Computed values

In2GaAsSb2 (11-20) (space group P3m1, #156), 6.7 Å film by LDA → electron affinity (EA) 4.5 eV
cubic GaN (1 1 0), 7.9 Å film by PBEsol → valence band maximum below the vacuum level 5.8 eV; vs experimental value: GaN (P63mc): ionisation energy = 7.5 eV (p-type; sum of electron affinity and band gap)
ScInN2 (space group P4/mmm, #123) by PBEsol → theoretical direct gap E_g,dir 0.910 eV
Ba3Al2Si2 (space group Immm, #71), neutral missing silicon atom, 35-atom cell by PBE → electronic density of states near the Fermi level (within about 0.4 eV) 0.601 states/eV per atom
Al2AsSb (11-20) (space group R3m, #160), 10.4 Å film by PET-MAD-S 1.6+D3(BJ) (machine-learned potential) → surface energy γ 0.8 J m⁻²
TaNbC2 (1 0 0) (space group C2/m, #12), 17.8 Å film by RPBE (remark: doubtful: it includes the strain energy of another functional's geometry) → surface energy γ 1.3 J m⁻²
WMoO6 (space group P4cc, #103) by r²SCAN (remark: doubtful) → CBM effective mass 0.27 m_0
orthorhombic tridymite (SiO2) (space group C222_1, #20), (1 1 0) facet, 4.4 Å film by revPBE+D3(BJ) → surface energy γ 0.9 J m⁻²; vs experimental value: SiO2 (phase not stated): mean surface energy = 0.287 J/m² (surface free energy in vacuo)
Ag3AsS4 (space group P-43m, #215), silicon-on-arsenic substitution, 1 in 4 by r²SCAN (remark: doubtful) → electronic density of states near the Fermi level (within about 0.4 eV) 0.179 states/eV per atom
AlN, neutral missing aluminum atom, 36-atom cell, Al-rich by PET-OMat-S (machine-learned potential) → formation energy E_f 9.5 eV
alpha-Ga2O3 (0001), 9.0 Å film by PBE0@PBE → theoretical direct gap E_g,dir 5.463 eV; vs experimental value: bulk Ga2O3 (α (corundum), R-3c): smallest direct gap = 5.3 eV
Ti2SiGe (space group P-6m2, #187) by r²SCAN → theoretical band gap 0.0 eV
YBiSSe2 (space group R3m, #160), 2D sheet, 2 layers by LDA (remark: doubtful) → electron affinity (EA) 4.2 eV
AlCu, slab model of the (11-20) surface, about 8 Å thick by LDA → electronic density of states near the Fermi level (within about 0.2 eV) 0.368 states/eV per atom
SnSiGe2 (space group P-4m2, #115) by PBE → electronic density of states near the Fermi level (within about 0.4 eV) 0.059 states/eV per atom
HfTiSi2 (space group Pmc21), (010) surface, 15.4 Å film by MACE-MPA-0 (machine-learned potential) → surface energy γ 2.2 J m⁻²
MgCdS2 (space group R3m), (11-20) surface, 4.1 Å film by HSE06@PBE → theoretical direct gap E_g,dir 3.783 eV
CuSnO2 (space group P4mm) by SevenNet-l3i5 (machine-learned potential) (remark: doubtful: it includes the strain energy of another functional's geometry) → ΔE_f -0.9 eV atom⁻¹
body-centered cubic Tl (1 1 1), 12.6 Å film by PBEsol (remark: doubtful) → electronic density of states near the Fermi level (within about 0.2 eV) 0.495 states/eV per atom
LiNaAg2O2 (space group C2/c, #15) by PBE (remark: doubtful: the cell and its end members may not have kept one structure) → enthalpy of mixing ΔH_mix from the Ibam end members LiAg3O2 and LiNa3O2 -86.84 meV per atom
TaMoN2 (space group P-6), W substituting for Mo (site 2 of 3), 1 in 9 by PBEsol → a-axis lattice constant 5.138 Å, c-axis lattice parameter 5.735 Å, ⟨d⟩ from the doped site to its 6 NNs 2.109 Å, change in average atomic volume 0.063 %
La2MnFeSi2 (space group P-4m2, #115) by PBE → electronic density of states near the Fermi level (within about 0.4 eV) 0.905 states/eV per atom, spin polarization ratio near the Fermi energy -39.24 %, highest spin moment of any atom 2.260 Bohr magnetons
PtCoO2 (11-20) (space group R-3m, #166), 7.0 Å film by PBEsol → surface energy γ 1.9 J m⁻²
corundum-type In2O3 (space group R-3c) by r²SCAN → theoretical direct gap E_g,dir 1.600 eV; vs experimental value: In2O3 (cubic, Ia-3): band gap = 2.8 eV (direct)
PdTe2 (0 0 1) (space group Pa-3, #205), 6.7 Å film by PBE → valence band maximum below the vacuum level 4.9 eV
Pt3TeSSe4 (space group Cm) by PBEsol → ΔE_f -0.4 eV atom⁻¹
LaOH (space group P4/nmm, #129) by MACE-MPA-0 (machine-learned potential) → atomic volume 15 A^3/atom
MgAg2La (1 1 0) (space group Fm-3m, #225), 7.6 Å film by revPBE → electronic density of states near the Fermi level (within about 0.2 eV) 0.696 states/eV per atom
BaNi2As2 (0 0 1) (space group C2/m, #12), 3.9 Å film by PBEsol → workfunction 4.4 eV
MnZnPCl (space group R3m, #160), 2D sheet, 2 layers by PBE+D3(BJ) (remark: not the ground state) → cleavage energy 0.3 J m⁻²
In2AlSb2As (space group P3m1), (11-20) surface, 8.9 Å film by PBE → valence band maximum below the vacuum level 4.6 eV
β-Si3N4, gallium-on-silicon substitution, 1 in 12 by PBEsol (remark: doubtful) → net spin magnetisation per cell 0.331 Bohr magnetons, highest spin moment of any atom 0.117 Bohr magnetons